Computed values

With HSEsol, we obtain for Ni6Ga2In [C2/m] (at the lattice parameters of Ni6Ga2Al) a theoretical VBM–CBM gap of 0.0 eV.

With HSE06, we obtain for AuCu2Hg [I-4m2] a theoretical VBM–CBM gap of 0.0 eV.

With HSE03, we obtain for Ti2TaC [P63/mmc] (P = 15 GPa) a theoretical VBM–CBM gap of 0.0 eV.

Calculations on Sc2As2Se3Te3 [Pm] (at 4 GPa) with HSEsol yield a theoretical VBM–CBM gap of 0.4 eV.

Calculations on TiSeHBr [R3m] (at the lattice parameters of HfSeHBr) with evGW0@r2SCAN yield a theoretical VBM–CBM gap of 2.2 eV.

Calculations on Co3AlNi4 [P2/m] with HSE06 yield a theoretical VBM–CBM gap of 0.0 eV.

Calculations on Ti5Al [Cmmm] (+1.6% isotropic strain within the (001) plane) with rSCAN yield a theoretical VBM–CBM gap of 0.0 eV.

With r2SCAN, we obtain for BaCu2O2 [I41/amd] a theoretical VBM–CBM gap of 1.7 eV.